First-principles data

Y2SSe2 in C2/m by rSCAN (remark: doubtful: it includes the strain energy of another functional's geometry) => heat of formation -2.27 eV/atom
SrPbIn2Al2Te8 in P422 by OFR2 => heat of formation -0.66 eV/atom
SbSeO in I4/mmm by SevenNet-l3i5 (machine-learned potential) => heat of formation -0.71 eV/atom
In4AlN4As in I-4m2 by MACE-MPA-0 (machine-learned potential) => heat of formation -0.17 eV/atom
ZnLi7 in Fm-3m by BEEF-vdW => heat of formation -0.05 eV/atom
NiNbGe2 in P4/nmm, spins ferromagnetic by PBEsol => heat of formation -0.45 eV/atom
intermetallic Al3NiRh in P3m1 by LDA => heat of formation -0.74 eV/atom
intermetallic LaIr2In2 in I4/mmm by optB86b-vdW (remark: doubtful: it includes the strain energy of another functional's geometry) => heat of formation -0.26 eV/atom
intermetallic In2Al7 in P-31m by SevenNet-0 (machine-learned potential) => heat of formation 0.13 eV/atom
AgCuAlInTe4 in I-4 by r2SCAN => heat of formation -0.39 eV/atom
intermetallic SrCd2Au2Al2 in R-3m by optB88-vdW => heat of formation -0.45 eV/atom
intermetallic Cu3Ga in Fm-3m by PBEsol => heat of formation -0.10 eV/atom
intermetallic HfNb3Pt8 in Immm by vdW-DF (remark: doubtful: it includes the strain energy of another functional's geometry) => heat of formation -0.77 eV/atom
intermetallic Pd15AgSn4 in P4/mmm by PBEsol => heat of formation -0.43 eV/atom
Sc2Cu2S5 in P42/m by PET-OMat-S (machine-learned potential) => heat of formation -0.91 eV/atom
intermetallic Ag2CuIn2 in I4/mmm by SevenNet-0 (machine-learned potential) => heat of formation 0.03 eV/atom
YTiCu6 in Pmm2 by LDA (remark: doubtful: it includes the strain energy of another functional's geometry) => heat of formation -0.11 eV/atom
cesium copper hydride (Cs2CuH4) in I4/mmm by LDA (remark: doubtful: it includes the strain energy of another functional's geometry) => heat of formation -0.12 eV/atom
Yb4SiSe3 in P2/c by r2SCAN => heat of formation -1.77 eV/atom
intermetallic Ti2AuAg in I4/mmm by r2SCAN => heat of formation -0.15 eV/atom
Au2SiO3 in P21/m by r2SCAN+D3(BJ) (remark: doubtful: it includes the strain energy of another functional's geometry) => heat of formation -1.23 eV/atom
TiVMoGa4 in I-4m2 by HSE06 => heat of formation -0.31 eV/atom
intermetallic Sc2IrAgAl4 in Amm2 by mBEEF (remark: doubtful: it includes the strain energy of another functional's geometry) => heat of formation -0.70 eV/atom
hafnium chromium molybdenum nitride (Hf2CrMoN2) in Amm2 by HSE06 => heat of formation -0.77 eV/atom
VIr3 in I4/mmm by r2SCAN => heat of formation -0.44 eV/atom
intermetallic Ba5Sn in P4/mmm by TPSS (remark: doubtful: it includes the strain energy of another functional's geometry) => heat of formation -0.22 eV/atom
intermetallic Au2AgSn in P4/mmm by vdW-DF-cx => heat of formation -0.08 eV/atom
rubidium erbium vanadium oxide (Rb3ErV2O8) in P-3m1 by PBEsol (remark: not the ground state) => heat of formation -2.58 eV/atom
CdTiSi2O7 in C2 by MACE-MPA-0 (machine-learned potential) => heat of formation -2.70 eV/atom
SbTeO in I4/mmm by r2SCAN (remark: doubtful) => heat of formation -0.54 eV/atom
tungsten platinum nickel germanide (WPtNi2Ge2) in P4mm by PBEsol => heat of formation -0.15 eV/atom
scandium yttrium gallium antimonide (Sc2Y2GaSb5) in R-3m by LDA (remark: doubtful: it includes the strain energy of another functional's geometry) => heat of formation -0.77 eV/atom